Calculated properties

Calculations on Ba4AsPCl2 (P2/m) with r2SCAN+rVV10 yield a mean atoms-in-molecules (AIM) basin volume for Ba of 29.9 Å³, a mean atoms-in-molecules (AIM) basin volume for As of 45.9 Å³, a mean atoms-in-molecules (AIM) basin volume for P of 43.6 Å³ and a mean atoms-in-molecules (AIM) basin volume for Cl of 36.7 Å³.
With r2SCAN, we obtain for ScWMo (Imma) (remark: metallic, and in good metals electrons carry most of the heat) a B/G of 2.92, a compressional wave velocity of 5.15 km s⁻¹, a transverse wave speed c<sub>T</sub> of 2.50 km s⁻¹, an average acoustic velocity of 2.81 km s⁻¹, a T<sub>D</sub> of 317 K and a minimum lattice thermal conductivity of 0.81 W/m·K.